Calculated properties

| formula | symmetry | functional | remark | mixing energy relative to PbCdSn$_{2}$Se$_{4}$ and PbCdSn$_{2}$Te$_{4}$ in the Pmmm structure [meV per atom] |
|---|---|---|---|---|
| orthorhombic PbCdSn$_{2}$Te$_{2}$Se$_{2}$ | Pmmm, #47 | HSE06 hybrid DFT | doubtful: it includes the strain energy of another functional's geometry | 40.85 |